Computed values

P at the Σ7 (0001) twist grain boundary in hcp Ru (substituting for Ru 1.1 Å from the boundary plane, one solute atom per 1.33 nm²) was studied in r²SCAN (remark: this method missed its lab check), where its segregation energy from a substitutional site in bulk Ru (negative if bound) equals -0.35 eV.